Calculated properties

CsBaPTe4 [P21/m] by r²SCAN+rVV10 → mean Bader charge (Cs) 0.79 e, mean Bader charge (Ba) 1.42 e, mean Bader charge (P) -0.21 e, mean Bader charge (Te) -0.50 e
HfTi3C2 [P-3m1] by DFT-r2SCAN → bulk modulus 142 GPa
orthorhombic EuAg2SnS4 [I222, No. 23] by DFT-r2SCAN → largest spin moment within a sphere 6.90 μB
tetragonal Ti3MnIr4 [P4/mmm, No. 123] by DFT-r2SCAN → states at the Fermi level 0.69 per eV per atom
tetragonal Sr2MgAu2 [P4/mbm, No. 127] by DFT-r2SCAN → width of hyperbolic range 0.00 eV, mean interband ε2 from 800 to 2500 nm 29
tetragonal CuAg5 [P4/mmm, No. 123] by DFT-r2SCAN → absorption of a small sphere in water (400 to 700 nm) 44 μm²/μm³, absorption of a small sphere in water (700 to 1350 nm) 0.44 μm²/μm³
tetragonal La4ScMg5 [P4/mmm, No. 123] by DFT-r2SCAN → mean Bader charge (La) 0.61 e, mean Bader charge (Sc) 0.80 e, mean Bader charge (Mg) -0.65 e
CuScSnTe2Se [Cmcm] by DFT-r2SCAN → hole mass (along c) 0.42 m_e, hole mass (along b) 0.58 m_e, hole mass (along a) 0.73 m_e
triclinic LiNp5S8 [P1, No. 1] by DFT-r2SCAN → mean electron effective mass 3.60 m_e
orthorhombic Ca2Al3Ge [Pmm2, No. 25] by DFT-r2SCAN → nearest neighbours (Al–Ge) 2.47 Å, nearest neighbours (Al–Al) 2.50 Å, nearest neighbours (Ca–Al) 3.32 Å, nearest neighbours (Ca–Ge) 3.33 Å
monoclinic La4Sb3S [P2/c, No. 13] by r²SCAN+rVV10 → states at the Fermi level 0.30 per eV per atom
triclinic Sr2PtAlO6 [P-1, No. 2] by DFT-r2SCAN → states at Fermi level with spin-orbit coupling 0.33 per eV per atom